Calculated properties

CoGeTe2 (C2/m)
functional: LDA
mean distance d_avg of the 6 nearest atoms from the Co site: 2.554 Å

CoBi2FeO6 (C2/m)
functional: PBEsol
mean distance d_avg of the 6 nearest atoms from the Co site: 1.906 Å

CoPt5GeSi5 (Pm)
functional: PBE
mean distance d_avg of the 6 nearest atoms from the Co site: 2.405 Å